Formula & Space group & Case & Functional & Remark & Result \\
\hline
bare W(110) & - & reaction WCl5 → WCl4* + Cl* (dissociative adsorption), 1.13 nm² cell & r2SCAN+rVV10 & - & ZPE contribution to the surface reaction barrier E$_a$, referenced to the adsorbed reactant 0.00 eV; ΔE$_{ZPE}$ of the TS with respect to the separated reactants 0.02 eV; ZPE(adsorbed state before reaction) − ZPE(separated reactants) 0.02 eV; ΔE$_{ZPE}$ of the product state, referenced to the separated reactants 0.02 eV \\
zinc-blende CdTe & F-43m & Pb on Cd's site & DFT-HSE06 & a further charge may be stable; a charge may not be stable & most positive stable charge state 2 e \\
an α-In2Se3-type monolayer of Ga2Se2Te (Se-Ga-Se-Ga-Te from the bottom) & - & the polar form is the one with its fourfold metal below, uniform polarization reversal at fixed lattice, starting with the fourfold metal below and sixfold above, s is the path length over all atoms & r2SCAN+rVV10 & not checked against measurements & signed height of the middle anion over the average metal z at s = 0.39 Å 0.37 Å; signed height of the middle anion over the average metal z at s = 0.73 Å 0.33 Å; signed height of the middle anion over the average metal z at s = 1.08 Å 0.27 Å; signed height of the middle anion over the average metal z at s = 1.44 Å 0.19 Å; signed height of the middle anion over the average metal z at s = 1.8 Å 0.11 Å; signed height of the middle anion over the average metal z at s = 2.21 Å 0.04 Å \\
β-Si3N4(0001) with 6.0 NH2 and 6.0 NH per nm² & - & band of the scissor of NH2 bonded to Si (one mode per cell) at the reacting site before the step N-HfCl3* + N2H4 → N-HfCl2(NHNH2)* + HCl (earlier: HfCl4 binds at N-H and loses Cl as HCl), 1.5 nm² cell & DFT-PBEsol & not checked against measurements; rough, from few k-points & IR band intensity per simulation cell (sum over both field directions parallel to the surface) 12 km/mol \\
a Si dangling bond (backed by one Ge, one O and one Si) near the interface of HfO2/SiO2 on Si0.5Ge0.5(001) strained to Si & - & 0.4 Å into the Si0.5Ge0.5 from interface 4, the lower (001) face of Si0.5Ge0.5 against SiO2, total charge 0, reaction: among the atoms of Si• + HF, a step that breaks Hf-F and forms Si-F & RPBE + transition-state theory with a kT/h prefactor & one path at one site in one model; a more direct path may be much lower; the products have a lower arrangement; not checked against measurements & decimal log of the backward reaction rate in 1/s at 125 °C 5.1; decimal log of the backward reaction rate in 1/s at 400 °C 8.5 \\
aqueous Ge(OH)$_3$-OGe(OH)$_3$ + HF$_2$⁻ reaction (Ge–O cleavage, GeO$_2$ cluster model) & - & 1 extra explicit H2O, etchant concentration 1 mol/L, stepwise via adduct & PBE0-D3(BJ)/SMD//B3LYP-D4 & this method missed its lab check; with so few waters the separated reactants lie too high, so the etchant seems too reactive & free energy of the pre-reaction complex with respect to the isolated reactants at 25 °C -8.2 kJ/mol; activation free energy from the separated reactants to the first transition state (Ge–F bond formation) at 25 °C 15.1 kJ/mol; ΔG(INT1, adduct) at 25 °C relative to separated reactants 6.3 kJ/mol; ΔG of the second intermediate vs. separated reactants (adduct, 25 °C) 11.1 kJ/mol; Gibbs energy ΔG of the Ge–O bond-breaking transition state TS3 at 25 °C referenced to infinitely separated reactants 19.3 kJ/mol; Gibbs free energy of the product complex relative to the separated reactants at 25 °C -18.9 kJ/mol \\
reactant adduct in the vapor-phase protolysis step Al(CH$_3$)(OH)Cl + H$_2$O → Al(OH)$_2$Cl + CH$_4$ & - & calculated as a singlet & ωB97X-D3(BJ) & - & entropy relative to the separated reactants at 298 K and 1 bar -134.7 J/(mol K); sum of Hirshfeld atomic charges Σq over the fragment from reactant 1 -0.27 e \\
the reaction Al(C2H5)(Cp)* → Al(C2H5)* + (Cp)* on Al/Ru-terminated RuAl(110) & - & - & rev-vdW-DF2 & this method puts whole depositions too far uphill; an adsorbate's ring lies on the surface, and has nearly left its metal & reaction energy for separately adsorbed reactants and products -0.33 eV \\
hexagonal NbSi$_2$ & P6$_2$22 & free-standing [2$\bar{1}$$\bar{1}$0] NW (diameter 1.18 nm), 36 atoms/cell, cell formula Nb$_{12}$Si$_{24}$ & RPBE on rescaled r2SCAN geometries & this method missed its lab check on elements' work functions; partly reconstructed from the ideal cut & work function 4.06 eV \\
O-vacancy defect near the interface between SiO$_2$ and Ge(001) & - & d = 0.7 Å from interface 2 into a-SiO$_2$, first shell 1 Ge / 1 Si & DFT-HSE06 & one site in one model; one charge is only metastable; this method missed its lab check & vertical CTL (+2 → +1) referenced to the Ge VBM 0.22 eV; E$_{rel}$ (q: +2 → +1, after the vertical transition) 0.52 eV; offset ΔQ of the potential energy minima in the configuration coordinate diagram, +2/+1 5.1 amu^½ Å \\
the gas-phase protolysis Pt(CH2CHCH2)2 + CH3SH → Pt(CH2CHCH2)(CH3S) + CH3CHCH2 & - & - & ωB97M-V//ωB97X-D3(BJ) & - & Eckart tunnelling factor κ at 100 °C for the highest TS 2.4; Eckart tunnelling factor κ at 200 °C for the highest TS 1.8; Eckart tunnelling factor κ at 300 °C for the highest TS 1.5; Eckart tunnelling factor κ at 400 °C for the highest TS 1.4 \\
SiMe2(NMe2)2 adsorbed on fluorinated rutile TiO2(110), with 5.2 terminal F and 5.2 bridging F per nm² & - & adsorbed as the whole molecule, 0.87 per square nanometre & r2SCAN+rVV10 & the gap nearly closes, so it's sensitive to the cell and method; the surface is metastable, as it has a lower form & total Bader charge summed over the adsorbate atoms, net of nuclear charge 0.73 e; adsorption-induced vacuum level shift -2.45 eV; absolute Hirshfeld spin moment of the adsorbate 0.71 μ_B \\
trigonal Cu$_2$Al$_3$ & P$\bar{3}$m1 & free-standing [0001] NW (diameter 0.43 nm), 5 atoms/cell, cell formula Al$_3$Cu$_2$ & DFT-r2SCAN & this method missed its lab check on elements' work functions & work function 4.06 eV \\
amorphous In-Zn-O with In:Zn = 2:1 & - & In atom (bonded to 5 O; 3.56 Å from the defect) at an O vacancy (charge 0; the missing O was bonded to 3 In; nearest metals In at 1.7 Å, In at 2.1 Å, In at 3.4 Å, In at 3.6 Å and In at 3.8 Å) & LAK on r2SCAN geometries & such values missed their lab check, which had only other elements; a learned potential made the glass; it may ionize in a larger cell & ¹¹⁵In quadrupolar coupling constant C_Q -159 MHz \\
cubic Y$_2$O$_3$ & - & vacancy-Ge pair (V$_{\mathrm{Y}}$–Ge$_{\mathrm{Y}}$), charge -1, spin 1/2, on the Y site with 6 O at a mean 2.28 Å and the Y site with 6 O at a mean 2.28 Å, about C1 symmetry, nucleus: Y with 6 O at 2.24 to 2.33 Å, 5.05 Å from the atom with the most spin & DD-PBE0 on HSE06 geometries & this charge is never the stable one & spin-up minus spin-down electron count in the atom's Voronoi cell 0.001 electrons \\
amorphous In-Ga-Zn oxide (In:Ga:Zn = 3:1:1) & - & In atom (bonded to 6 O; 3.45 Å from the defect) at an O vacancy (charge +2; the missing O was bonded to 3 In and 1 Zn; nearest metals In at 2.2 Å, In at 2.4 Å, Zn at 2.7 Å, In at 2.7 Å and Zn at 2.9 Å) & HSE06 on r2SCAN geometries & such values missed their lab check, which had only other elements; a learned potential made the glass & ¹¹⁵In quadrupolar coupling constant C_Q -129 MHz \\
Al substituting for Cu at the metastable form of the coincidence interface of Al-terminated θ-CuAl2(001) with Ta-terminated WC-type TaN(0001) & - & substituting for Cu 2.9 Å from the interface plane, one antisite atom per 1.08 nm², matched at 3:15 surface cells, rotated by 15°, TaN strained by 0.1% and -3.7% & DFT-r2SCAN & not checked against measurements; an idealized interface, with no sites tried inside the TaN; the clean interface may be only metastable & solute binding energy relative to a substitutional site in bulk CuAl$_2$, negative if bound -0.30 eV \\
hexagonal GaN & - & Mn-Li pair (Mn$_{\mathrm{Ga}}$–Li$_{\mathrm{Ga}}$), charge -2, spin 2, about Cs symmetry, nucleus: N with 1 Mn at 1.85 Å, 2 Ga at 1.89 Å and 1 Li at 2.16 Å, 1.85 Å from the atom with the most spin & r2SCAN on HSE06 geometries & - & e²Qq/h (¹⁴N) -1.41 MHz; spin-up minus spin-down electron count in the atom's Voronoi cell -0.069 electrons \\
gas-phase metathesis reaction Ta(N(CH$_3$)$_2$)5 + Al(CH$_3$)$_3$ ⟶ Ta(N(CH$_3$)$_2$)4(CH$_3$) + Al(N(CH$_3$)$_2$)(CH$_3$)$_2$ & - & - & collision-limit rate theory on PBE0-D3(BJ)//ωB97X-D3(BJ) & not checked against measurements; no saddle was found, and the real rate may be far lower & log10 of an upper bound on the high-pressure-limit rate coefficient in cm³ molecule⁻¹ s⁻¹ at 100 °C -9.6; log10 of an upper bound on the high-pressure-limit rate coefficient in cm³ molecule⁻¹ s⁻¹ at 200 °C -9.5; log10 of an upper bound on the high-pressure-limit rate coefficient in cm³ molecule⁻¹ s⁻¹ at 300 °C -9.5; log10 of an upper bound on the high-pressure-limit rate coefficient in cm³ molecule⁻¹ s⁻¹ at 400 °C -9.4 \\
bare (0001)-oriented slab of hexagonal La$_2$O$_3$ & - & O atom (bonded to H and C, and to La of the surface; donating an H bond to O) of intact adsorbed acetylacetone (enol), 0.83 nm⁻² coverage & r2SCAN ΔSCF on r2SCAN+rVV10 geometries & not checked against measurements; at best metastable, as a reacted form is lower & initial-state part of the O 1s shift (relative to O bonded to H and C in gaseous Hacac) -0.81 eV \\
reaction Si$_2$H$_6$* → SiH$_3$SiH$_2$* + H* on Ru/Si-terminated CsCl-type RuSi(110) precovered with 13.4 O per nm² & - & 0.97 nm² of surface per periodic cell & r2SCAN+rVV10//rev-vdW-DF2 & the same calculation in rev-vdW-DF2 missed its lab check on clean surfaces' barriers; the layer has a lower arrangement that the search missed; the saddle has no imaginary mode on a rigid slab; the surface itself rearranges; may include a further rebuilding of the surface; DFT didn't follow the whole path; it binds differently on the clean surface & transition-state destabilization relative to the clean surface, both energies referenced to the gas (positive = less stable) 2.22 eV \\
interstitial molecular N$_2$ in amorphous indium zinc oxide (In:Zn = 1:5) & - & - & DD-PBE0 & a learned potential made the glass; not checked against measurements; a lower hop is often missed; one hop doesn't show how mobile it is & standard deviation of the lowest single-hop N$_2$ migration barrier over void-adjacent sites in charge state 0 0.48 eV \\
In-Ga-Zn oxide (amorphous, 1:3:6 metal atomic ratio) & - & O atom (of a hydroxyl; neighbours Ga at 1.96 Å (which has 5 O), Zn at 2.11 Å (5 O); H at 0.981 Å; 0.98 Å from the defect) at interstitial H (charge -1; as a hydroxyl; nearest metals Ga at 2.5 Å, Zn at 2.7 Å, Ga at 2.8 Å, Zn at 2.9 Å and In at 2.9 Å) & r2SCAN ΔSCF & a learned potential made the glass; metals trap two of the electrons, and in HSE06 such forms are almost never as stable as charge +1; includes a lasting rearrangement of the glass; without the cell's charged background, about 0.2 eV higher per unit of positive charge & ΔE$_B$(O 1s) with respect to the pristine-film O average -0.03 eV \\
reaction N2H4* → 2 NH2* on Ru(0001) precovered with 1.9 chd per nm² & - & 1.59 nm² cell, chd: 1,3-cyclohexadiene & rev-vdW-DF2 & this method missed its lab check on clean surfaces' barriers; the clean surface's cell may differ in width & transition-state destabilization relative to the clean surface, both energies referenced to the gas (positive = less stable) 0.43 eV \\